First-principles data

| formula | space group | theory | result |
|---|---|---|---|
| rhombohedral Al$_{6}$B$_{3}$H$_{4}$Mg$_{3}$NaO$_{31}$Si$_{6}$ | R3m | r²SCAN | rms displacement of O along c at 298 K 0.075 angstrom; u$_{rms}$ of O perpendicular to c at 298 K 0.075 angstrom |
| orthorhombic GaS$_{6}$Y$_{3}$ | Cmc2$_{1}$ | r²SCAN | rms displacement u$_{rms}$ of Y along [100] at T = 298 K 0.086 angstrom; Y rms displacement from equilibrium along b, ⟨u_b²⟩^(1/2), at 298 K 0.092 angstrom; rms displacement of Y along c at 298 K 0.086 angstrom; rms displacement u$_{rms}$ of Ga along [100] at T = 298 K 0.098 angstrom; Ga rms displacement from equilibrium along b, ⟨u_b²⟩^(1/2), at 298 K 0.091 angstrom; rms displacement of Ga along c at 298 K 0.082 angstrom |
| trigonal Ba$_{3}$Nb$_{2}$NiO$_{9}$ | P$\bar{3}$m1 | r2SCAN+U | rms displacement of Ba along c at 298 K 0.076 angstrom; u$_{rms}$ of Ba perpendicular to c at 298 K 0.076 angstrom; rms displacement of Ni along c at 298 K 0.067 angstrom; u$_{rms}$ of Ni perpendicular to c at 298 K 0.066 angstrom; rms displacement of Nb along c at 298 K 0.054 angstrom; u$_{rms}$ of Nb perpendicular to c at 298 K 0.057 angstrom |
| orthorhombic O$_{2}$V | Pbca | r2SCAN+U | rms displacement u$_{rms}$ of V along [100] at T = 298 K 0.058 angstrom; V rms displacement from equilibrium along b, ⟨u_b²⟩^(1/2), at 298 K 0.058 angstrom; rms displacement of V along c at 298 K 0.058 angstrom; rms displacement u$_{rms}$ of O along [100] at T = 298 K 0.072 angstrom; O rms displacement from equilibrium along b, ⟨u_b²⟩^(1/2), at 298 K 0.073 angstrom; rms displacement of O along c at 298 K 0.073 angstrom |
| KGaPH | P3m1 | r²SCAN | rms displacement of H along c at 298 K 0.144 angstrom; u$_{rms}$ of H perpendicular to c at 298 K 0.193 angstrom |
| monoclinic As$_{2}$P$_{6}$Sr$_{5}$ | C2/m | r2SCAN+rVV10 | rms displacement u$_{rms}$ of Sr along [100] at T = 298 K 0.103 angstrom; Sr rms displacement from equilibrium along b, ⟨u_b²⟩^(1/2), at 298 K 0.097 angstrom; rms displacement of Sr along c at 298 K 0.105 angstrom; rms displacement u$_{rms}$ of As along [100] at T = 298 K 0.082 angstrom; As rms displacement from equilibrium along b, ⟨u_b²⟩^(1/2), at 298 K 0.102 angstrom; rms displacement of As along c at 298 K 0.097 angstrom |
| orthorhombic FeGaMgO$_{4}$ | Imma | r2SCAN+U | rms displacement u$_{rms}$ of Ga along [100] at T = 298 K 0.067 angstrom; Ga rms displacement from equilibrium along b, ⟨u_b²⟩^(1/2), at 298 K 0.059 angstrom; rms displacement of Ga along c at 298 K 0.063 angstrom; rms displacement u$_{rms}$ of O along [100] at T = 298 K 0.070 angstrom; O rms displacement from equilibrium along b, ⟨u_b²⟩^(1/2), at 298 K 0.069 angstrom; rms displacement of O along c at 298 K 0.069 angstrom |
| tetragonal N$_{2}$Sr$_{6}$Te$_{3}$ | I4/mmm | r2SCAN+rVV10 | rms displacement of Sr along c at 298 K 0.115 angstrom; u$_{rms}$ of Sr perpendicular to c at 298 K 0.110 angstrom; rms displacement of N along c at 298 K 0.102 angstrom; u$_{rms}$ of N perpendicular to c at 298 K 0.096 angstrom; rms displacement of Te along c at 298 K 0.099 angstrom; u$_{rms}$ of Te perpendicular to c at 298 K 0.111 angstrom |